DFT results

1. gas-phase ion-pair dissociation e⁻ + WOF4 → WF4⁺ + O⁻ + e⁻: r2SCAN-D4//ωB97X-D3(BJ) (remark: not checked against measurements) thermochemical threshold energy at 0 K 14.73 eV
2. gas-phase dissociative ionization e⁻ + MoCpCl(CO)3 → MoCp(CO)3 + Cl⁺ + 2 e⁻: B2GP-PLYP-D3(BJ)//ωB97X-D3(BJ) (remark: not checked against measurements) thermochemical threshold energy at 0 K 16.02 eV
3. reaction GeOBr2(g) + e⁻ → GeOBr⁻(g) + Br(g): CCSD(T)//ωB97X-D3(BJ) (remark: not checked against measurements) thermochemical threshold energy at 0 K -0.85 eV
4. the gas-phase dissociative ionization e⁻ + Ru(CO)4(NMe3) → Ru(CO)3(NMe3)⁺ + CO + 2 e⁻: B2GP-PLYP-D3(BJ)//ωB97X-D3(BJ) (remark: not checked against measurements) thermochemical threshold energy at 0 K 8.18 eV
5. gas-phase dissociative electron attachment e⁻ + InHMeCl → InHMe + Cl⁻: r2SCAN-D4//ωB97X-D3(BJ) (remark: not checked against measurements) thermochemical threshold energy at 0 K 0.66 eV
6. gas-phase electron-impact dissociative ionization CHF2CHF2 + e⁻ → F⁺ + CHF2CHF + 2e⁻, parent molecule: 1,1,2,2-tetrafluoroethane: CCSD(T)//ωB97X-D3(BJ) thermochemical threshold energy at 0 K 22.42 eV
7. gas-phase dissociative electron attachment e⁻ + iPr-amd → CH3CHNC(CH3)NCH(CH3)2 + CH3⁻, parent molecule: the neutral radical of the N,N'-diisopropylacetamidinato ligand: PBE0-D3(BJ)//ωB97X-D3(BJ) (remark: not checked against measurements) thermochemical threshold energy at 0 K 1.25 eV
8. gas-phase dissociative electron attachment e⁻ + SiHEt3 → SiEt3 + H⁻: PBE0-D3(BJ)//ωB97X-D3(BJ) (remark: not checked against measurements) thermochemical threshold energy at 0 K 3.20 eV
9. gas-phase ion-pair formation e⁻ + GaHEt2 → GaEt2⁺ + H⁻ + e⁻: PBE0-D3(BJ)//ωB97X-D3(BJ) (remark: not checked against measurements) thermochemical threshold energy at 0 K 8.42 eV
10. gas-phase ion-pair dissociation e⁻ + MoCl2Br2 → MoCl2Br⁺ + Br⁻ + e⁻: B2GP-PLYP-D3(BJ)//ωB97X-D3(BJ) (remark: not checked against measurements) thermochemical threshold energy at 0 K 8.47 eV
11. the gas-phase dissociative electron attachment e⁻ + CoCl2(NMe3) → CoCl(NMe3)⁻ + Cl: r2SCAN-D4//ωB97X-D3(BJ) (remark: not checked against measurements) thermochemical threshold energy at 0 K 3.91 eV
12. gas-phase dissociative ionization e⁻ + NbF4(NHMe) → NbF4⁺ + NHMe + 2 e⁻: PBE0-D3(BJ)//ωB97X-D3(BJ) (remark: not checked against measurements) thermochemical threshold energy at 0 K 11.39 eV
13. the gas-phase dissociative electron attachment e⁻ + Mo(tBu)Cl5 → MoCl5⁻ + tBu: PBE0-D3(BJ)//ωB97X-D3(BJ) (remark: not checked against measurements; the neutral has a lower form) thermochemical threshold energy at 0 K -4.02 eV
14. gas-phase dissociative ionization e⁻ + GaMe3(PH3) → GaMe2(PH3)⁺ + CH3 + 2 e⁻: CCSD(T)//ωB97X-D3(BJ) (remark: not checked against measurements) thermochemical threshold energy at 0 K 8.50 eV
15. gas-phase dissociative ionization e⁻ + MgCl(OEt) → Mg(OEt) + Cl⁺ + 2 e⁻: ωB97M-V//ωB97X-D3(BJ) (remark: not checked against measurements) thermochemical threshold energy at 0 K 17.86 eV
16. the gas-phase dissociative electron attachment e⁻ + FeF(CO) → Fe(CO) + F⁻: CCSD(T)//ωB97X-D3(BJ) (remark: not checked against measurements; a ground state's spin is unsure) thermochemical threshold energy at 0 K 2.49 eV
17. free-electron attachment to vapor-phase SO2H2 releasing one oxygen atom and leaving S(O)H2⁻ as a loosely bound adduct of its fragments: ωB97M-V//ωB97X-D3(BJ) (remark: not checked against measurements) thermochemical threshold energy at 0 K 3.48 eV
18. gas-phase dissociative electron attachment e⁻ + P(NMe2)2 → P(NMe2) + NMe2⁻: ωB97M-V//ωB97X-D3(BJ) (remark: not checked against measurements) thermochemical threshold energy at 0 K 2.25 eV
19. dissociative electron attachment to gas-phase MnO(OH)2 forming OH⁻ and MnO(OH): ωB97M-V//ωB97X-D3(BJ) (remark: not checked against measurements; spin-contaminated) thermochemical threshold energy at 0 K 1.41 eV
20. dissociative electron attachment to gas-phase H3PO4 yielding H⁻ and HOPO2OH, parent molecule: phosphoric acid: B2GP-PLYP-D3(BJ)//ωB97X-D3(BJ) (remark: not checked against measurements) thermochemical threshold energy at 0 K 4.26 eV
21. the gas-phase dissociative ionization e⁻ + ZnCl2(NHMe2) → ZnCl2 + HNMe2⁺ + 2 e⁻: PBE0-D3(BJ)//ωB97X-D3(BJ) (remark: not checked against measurements) thermochemical threshold energy at 0 K 9.10 eV
22. process e⁻ + Co(SiH3)(CO) → Co(CO)⁻ + SiH3 (DEA, gas phase): r2SCAN-D4//ωB97X-D3(BJ) (remark: not checked against measurements) thermochemical threshold energy at 0 K 1.53 eV
23. dissociative electron ionisation of isolated InCl(AsH3) (products: InCl, AsH3⁺, 2 e⁻): r2SCAN-D4//ωB97X-D3(BJ) (remark: not checked against measurements) thermochemical threshold energy at 0 K 9.88 eV
24. the gas-phase ion-pair formation e⁻ + CHClBrI → CHClI⁺ + Br⁻ + e⁻: B2GP-PLYP-D3(BJ)//ωB97X-D3(BJ) (remark: not checked against measurements) thermochemical threshold energy at 0 K 7.17 eV